Computed values

[HSE06 on r2SCAN geometries] Ga-Zn-O in the amorphous phase (Ga:Zn at. ratio 1:2), Zn atom (bonded to 5 O; to 4 O without the defect; 2.71 Å from the defect) at interstitial H (charge +1; as a hydroxyl; nearest metals Ga at 2.4 Å, Zn at 2.5 Å, Zn at 2.5 Å, Zn at 2.7 Å and Zn at 2.7 Å) (remark: such values missed their lab check; a learned potential made the glass; includes a lasting rearrangement of the glass; the sign means little, as η is near 1): zinc-67 quadrupolar coupling C_Q = -12.2 MHz
[r2SCAN + Kubo-Greenwood on PBEsol geometries] cubic Cu (Fm-3m), Mg randomly substituted for Cu, 25.0 per 100 lattice sites, atoms at rest, averaged over directions (remark: the lattice partly rebuilt itself on relaxing; a cell changed shape, which a film might not allow): residual resistivity ρ_0 = 11.5 micro-ohm cm, concentration-normalised residual resistivity of the defects = 0.46 μΩ cm per % of sites
[LAK on r2SCAN geometries] Ga-Zn-O in the amorphous phase (Ga:Zn at. ratio 2:1), O atom (bonded to 2 Ga and 1 Zn; 2.62 Å from the defect) at interstitial H (charge -1; as H on metal; nearest metals Zn at 1.7 Å, Ga at 1.7 Å, Ga at 3.2 Å, Ga at 3.3 Å and Ga at 3.4 Å) (remark: such values missed their lab check; a learned potential made the glass; usually not the lowest form at this charge; includes a lasting rearrangement of the glass): electric quadrupole coupling constant C_Q of the O-17 nucleus = 5.33 MHz
[RPBE//rev-vdW-DF2] H-transfer step from adsorbed N2H4 to the Pt(111) surface, N2H4* → NH2NH* + H*: forward barrier E_a,fwd, referenced to the adsorbed reactant = 1.05 eV, transition-state energy referenced to the vapour-phase reactant = 0.28 eV